DFT results

Crystal	Symmetry	Functional	Remark	Formation energy [eV/atom]
Au₂Ni₄In₂BC	I4/mmm, no. 139	DFT-HSE06	-	0.15
NaGaGeSe₄	I4̄, no. 82	DFT-r2SCAN	-	-0.72
diphosphorus triselenide	P3̄m1, no. 164	r²SCAN+D3(BJ)	-	0.08
double perovskite Ba₂YSbO₆	Fm3̄m, no. 225	DFT-HSE06	doubtful: it includes the strain energy of another functional's geometry	-2.82